Calculated properties

orthorhombic HfO$_2$ (Pca2$_1$, no. 29), missing O atom next to a La-for-Hf substitution (V$_{\mathrm{O}}$–La$_{\mathrm{Hf}}$), charge 0, spin 1/2, on the O site with 3 Hf at a mean 2.10 Å, about C1 symmetry, nucleus: Hf with 6 O at 2.03 to 2.21 Å, 3.57 Å from the atom with the most spin; DD-PBE0 on HSE06 geometries (remark: hardly checked against measurements for such a metal; the electron may be partly the host's own; the orbital term is left out, and may be large; the isotropic part lacks core polarization); isotropic ¹⁷⁷Hf hyperfine coupling a: 72.4 MHz; axial ¹⁷⁷Hf hyperfine coupling b (A∥ = a + 2b): 9.67 MHz
dissociation of SiH$_3$I* into SiH$_2$I* and H* on the Si-terminated HfSi(210) surface (lattice parameters b < c < a); harmonic transition-state theory on RPBE//rev-vdW-DF2 (remark: the barrier may be far too high, as the path may not begin at the reactant's lowest pose; it probably has a faster way to split); log10 of the forward rate constant in s⁻¹ (200 °C): 9.2; log10 of the forward rate constant in s⁻¹ (300 °C): 9.9; log10 of the forward rate constant in s⁻¹ (400 °C): 10.5; log10 of the backward rate constant in s⁻¹ (300 °C, per site at unit coverages): 10.1; log10 of the reaction probability per collision from the gas (300 °C): 0.0
a Si vacancy near the interface of pseudomorphic Si0.5Ge0.5 on Si(001), 4.8 Å into the Si from interface 1, at a site bonded to 4 Si; HISS (remark: one site in one model; the same calculation in HSE06 missed its lab check); effective correlation energy U (charge 0): 0.41 eV; effective correlation energy U (charge -1): 0.27 eV
uncovered amorphous InGaZnO$_4$, band of the rock of CH3 bonded to Al (mixed with the Zn-O stretch of O bonded to Al and three Zn; Al-C stretch of CH3 bonded to Al; the 4th highest in wavenumber of 4 such; one mode per cell) at the reacting site before the step AlMe2* → AlMe* + Me* (earlier: AlMe3 monomer dissociates at its bond to Me), simulation cell of 1.2 nm²; r2SCAN+rVV10 (remark: one small patch, and a learned potential made the glass); share of the named motion in the band: 40 %
diamond cubic Si (Fd-3m, no. 227), Ni interstitial next to a substitutional Ga dopant (Ni$_{\mathrm{i}}$–Ga$_{\mathrm{Si}}$), charge 0, spin 1/2, about Cs symmetry, nucleus: Si with 4 Si at 2.34 to 2.46 Å and 1 Ni at 2.36 Å, 2.36 Å from the atom with the most spin, mean of 2 alike; PBEsol on HSE06 geometries; net spin on the atom (in its Voronoi cell): 0.013 electrons
monoclinic (P21/c) HfO2 with Ba on 3.12% of the cation sites and Mo on 3.12% of the cation sites, stress-free, one quasi-random Hf30BaMoO64 cell; DFT-LDA; mean static permittivity (at fixed strain): 19.0; lowest principal static permittivity (at fixed strain): 15.4; middle principal static permittivity (at fixed strain): 19.8; highest principal static permittivity (at fixed strain): 21.6
pristine Mo(110) slab, band of the antisymmetric N-C stretch of CH bonded to two C and N (mixed with the rock of CH3 bonded to C; C-C stretch of CH3 bonded to C; one mode per cell) at the reacting site after the step SiH3(NiPr2) → SiH3* + NiPr2*, simulation cell of 1.1 nm²; GGA-PBEsol (remark: the product may have lower forms); mean length of the stretching bonds: 1.489 Å
α-cristobalite SiO2(101) with 4.9 single silanols per nm², band of the Si-O stretch of OH bonded to Si (mixed with the motion of the slab's own bonds; bend of OH bonded to Si; 2 modes per cell) at the reacting site before the step O-SiMe3* + MgCp2 → O-Mg(C5H5)* + Si(C5H5)Me3 (earlier: SiMe3(NMe2) binds at O-H and loses NMe2 as HNMe2), 1.6 nm² cell; r2SCAN+rVV10 (remark: such values missed their lab check in r2SCAN+rVV10); harmonic wavenumber of the band's lowest mode: 952 cm-1; harmonic wavenumber of the band's highest mode: 979 cm-1
Al2O3 on GaN(0001), N atom (bonded to 3 Ga at 1.83 to 1.84 Å; 2.1 Å from the defect's centre; 4.2 Å into the GaN from the interface at the Ga face (0001) of GaN) at a Ga vacancy (charge -3; 3.4 Å into the GaN from the interface at the Ga face (0001) of GaN) in a stack; HSE06 ΔSCF (remark: atoms' shifts narrowly missed their lab check; one small model of the interface; the glass has partly ordered; includes a wider rearrangement of the stack); core-level N 1s binding-energy shift (relative to the mean line inside the GaN without the defect): -2.52 eV
rhombohedral LaAlO$_3$, missing La atom next to a Si-for-Al substitution (V$_{\mathrm{La}}$–Si$_{\mathrm{Al}}$), charge -2, atom: O with 1 Si at 1.79 Å, 1 Al at 1.96 Å and 3 La at 2.52 to 2.75 Å, 1.8 Å from the defect; r²SCAN; Bader charge of O (ground state): -1.56 e; change in the Bader charge of O (from the perfect crystal): -0.01 e
tetragonal (P42/nmc) HfO$_2$ co-doped with 9.38 at.% Al and 9.38 at.% V (cation basis), 0 GPa, Hf$_{26}$Al$_3$V$_3$O$_{64}$ quasirandom supercell, single configuration; r2SCAN+rVV10 (remark: the tetragonal cell is distorted, and is tetragonal only on average); effective coordination number of O: 2.8; mean bond length of O: 2.028 Å
polar orthorhombic (Pca21) ZrO2 with Se on 1.56% of the anion sites, stress-free, Zr32O63Se cell, uniform polarization reversal with oxygen crossing the cation planes, through Pbcm; DFT-LDA (remark: the same calculation in r2SCAN+rVV10 missed its lab check; real films switch at far lower fields); intrinsic coercive field from the path's steepest slope (forward): 12.7 MV/cm; intrinsic coercive field from the path's steepest slope (backward): 12.7 MV/cm